## Ba2InUS6 [P21/c]
r2SCAN, with HSE06's ε∞ results
highest vibration at Γ, with the longitudinal shift: 381 cm⁻¹
largest principal refractive index: 2.52

## KFeO2 [Pna2_1]
r2SCAN+U, with HSE06's ε∞ results
highest vibration at Γ, with the longitudinal shift: 767 cm⁻¹

## VO2(M1) [P2_1/c]
r2SCAN+U, with PBEsol+U's ε∞ results
highest vibration at Γ, with the longitudinal shift: 820 cm⁻¹
largest principal refractive index: 3.35

## Ti2Ta3V3O16 [P-1]
r2SCAN, with HSE06's ε∞ results
highest vibration at Γ, with the longitudinal shift: 852 cm⁻¹
largest principal refractive index: 2.40